First-principles data

InGaZnO4 (P2/m), vacancy of O next to interstitial H, Ga and Zn ordered in rows, charge +1, on the O site with 2 Ga at 1.88 to 2.15 Å and 2 Zn at 1.97 Å, atom: Ga with 1 H at 1.77 Å and 4 O at 1.89 to 2.09 Å, 1.8 Å from the defect
functional: HSE06 ΔSCF on r2SCAN geometries
remark: such values missed their lab check, which had only other elements
Ga 2p core-level shift relative to the perfect crystal: 0.63 eV

gas-phase reaction SnCl3(OiPr) → SnCl3(OH) + propene
functional: ωB97M(2)//PBE0-D3(BJ)
remark: not checked against measurements
298 K reaction enthalpy: 68.8 kJ/mol

a-InGaZnO (In:Ga:Zn = 1:1:4), O atom (bonded to 4 Zn at 1.90 to 2.07 Å), non-defective cell, melt-quench realization 2
functional: r²SCAN
remark: such values missed their lab check; a learned potential made the glass
¹⁷O NMR quadrupolar coupling parameter C_Q: -1.69 MHz
EFG tensor asymmetry: 0.79

diamond cubic elemental silicon (Fd-3m, cubic), V_{Si}, most stable geometry for each charge state
functional: HSE06
remark: the spin is unsure; it may have changed its form
ε(+1/0) − E_VBM at +2% (001) biaxial strain, lowest-energy orientation: 0.031 eV
CTL (+1/0) from the valence band edge at +1% strain, [110] uniaxial loading, most favourable orientation: 0.117 eV

surface dissociation step AlF3* + * → AlF2* + F* on Al/Co-terminated CoAl(110)
functional: harmonic transition-state theory on optB88-vdW//rev-vdW-DF2
remark: the same calculation in rev-vdW-DF2 missed its lab check on barriers
200 °C forward rate constant, log10(k/s⁻¹): 6.2
300 °C forward rate constant, log10(k/s⁻¹): 7.4
400 °C forward rate constant, log10(k/s⁻¹): 8.3
base-10 logarithm of the per-site reverse rate constant in s⁻¹ at 300 °C and unit coverages: 11.5
log10 of the probability of reaction per surface impingement from the gas at 300 °C: 0.0

gas-phase dissociative electron attachment e⁻ + Cu(nacnac)(CO) → Cu(CO)⁻ (as loosely held pieces) + nacnac, nacnac: N,N'-dimethyl-2,4-pentanediiminato
functional: ωB97M-V//ωB97X-D3(BJ)
remark: not checked against measurements; a ground state's spin is unsure
thermochemical threshold at 0 K: 3.57 eV

amorphous In2O3, O atom (bonded to 3 In; 2.93 Å from the defect) at interstitial H (charge +1; as a hydroxyl; nearest metals In at 2.6 Å, In at 2.6 Å, In at 2.9 Å, In at 3.0 Å and In at 3.2 Å)
functional: r²SCAN
remark: not checked against measurements; a learned potential made the glass; without the cell's charged background, about 0.2 eV higher per unit of positive charge; with the core hole its sign may differ
ΔEB(O 1s, initial state) with respect to the pristine-film O average: -0.03 eV
O 1s BE shift (initial state only, same atom, defective minus pristine): 0.08 eV

monoclinic HfO2 (P21/c), interstitial H next to interstitial N, net spin 0 μB at charge +2 and 1 μB at charge +1, in a metastable form at charge +2
functional: r²SCAN
remark: one charge is never the lowest (negative U); this method missed its lab check
double donor level (2+/1+) above Ev: 0.96 eV
double donor level (2+/1+) below Ec: 3.63 eV

reaction Al(CH3CH(CH2)CH3)3* → Al(CH3CH(CH2)CH3)2* + CH3CH(CH2)CH3* on Al-terminated θ-CuAl2(001) precovered with 1.6 acac per nm², 1.83 nm² cell, acac: acetylacetonate
functional: r2SCAN+rVV10//rev-vdW-DF2
remark: the same calculation in rev-vdW-DF2 missed its lab check on clean surfaces' barriers; only an estimate, as no saddle converged
energy barrier for the surface reaction from the adsorbed initial state: 0.52 eV
transition-state level on the energy profile, with the gas-phase reactant as zero: -0.70 eV

Si vacancy near the interface of SiO2 on 4H-SiC(11-20), 0.7 Å into the 4H-SiC from interface 2, at a site bonded to 3 C + 1 O, Fermi level at the VBM of 4H-SiC, against Si
functional: HISS
remark: one site in one model; the defect moves or rebonds away from this site; includes a wider rearrangement of the stack; not checked against measurements
E_form(q = +1): 1.55 eV

gas-phase reaction MoOF4 + SiF(OH)(OSiH3)2 → MoO(OSiF(OSiH3)2)F3 + HF, second reactant: a molecular model of a silanol beside a fluoride; surface modeled: silica
functional: ωB97M-V//ωB97X-D3(BJ)
remark: not checked against measurements; the new group bends back onto the metal, which a surface may not allow
ΔHr(T = 298 K): -3.3 kJ/mol
ΔrG(100 °C, 1 bar): 21.0 kJ/mol
ΔrG(200 °C, 1 bar): 27.0 kJ/mol
ΔrG(300 °C, 1 bar): 32.8 kJ/mol
ΔrG(400 °C, 1 bar): 38.5 kJ/mol

bare Au(111), ordered monolayer of the carboxylic acid C5H10O2 (R-COOH → RCOO* + ½ H2, R = butyl), 5.49 molecules per nm², 2 per cell
functional: BEEF-vdW on rev-vdW-DF2 geometries
remark: not checked against measurements; without the herringbone reconstruction
reaction energy per molecule relative to the uncoated surface and gas-phase molecules (negative = favorable): 0.42 eV
φ (uncoated substrate): 5.37 eV